Simulation summary

Task: estimate the PET-OMAD-S (machine-learned potential) result for Mg6SeSTe4 [C2/m].
Answer: volume 23.3 Å3/atom

Task: estimate the M06 result for TiGeO4 [I-4m2].
Answer: calculated bandgap 4.52 eV

Q: What does DFT-PBEsol give for PdAuIn2 intermetallic [Fm-3m]?
A: The volume is 18.3 Å3/atom.

Task: estimate the DFT-PBEsol result for Sr6Pb2SO [Fm-3m].
Answer: volume 30.6 Å3/atom

Task: estimate the r2SCAN+rVV10 result for TaWSe2Te2 [P3m1].
Answer: lowest optical phonon frequency at Γ (imaginary shown as negative) 20.16 1/cm

Q: What does EAM (force field) give for TaPt intermetallic [P4/mmm] (remark: doubtful: it relaxed to a cell whose proportions differ from the given one's by over 8%)?
A: The elastic stiffness c11 is 350.9 GPa, the elastic stiffness c12 is 92.01 GPa, the elastic stiffness c13 is 151.4 GPa, the elastic stiffness c33 is 243.8 GPa and the elastic stiffness c44 is 40.59 GPa.

Task: estimate the PET-OMAD-S (machine-learned potential) result for Ir2Rh2Cu intermetallic [Cm] (at 20 GPa) (remark: without LO-TO splitting).
Answer: highest-frequency Γ mode without LO–TO splitting 261 1/cm

Q: What does HISS+SOC give for Hf4AgGaN2 [P-6m2]?
A: The density of states within about 0.2 eV of the Fermi energy is 0.300 states/eV per atom.

Q: What does DFT (LDA) give for ZrZnAl2 [P4/mmm]?
A: The density of states within about 0.2 eV of the Fermi energy is 0.243 states/eV per atom.

Q: What does DFT-PBEsol give for TiRhCo4 intermetallic [F-43m]?
A: The magnetic moment is 1.02 μB/atom.

Task: estimate the TM result for TiPt4Al [Cmmm] (on the lattice of TiCu4Al).
Answer: calculated bandgap 0.00 eV

Q: What does DFT (r2SCAN) give for TaV3Rh4 [I4/mmm]?
A: The volume is 14.0 Å3/atom.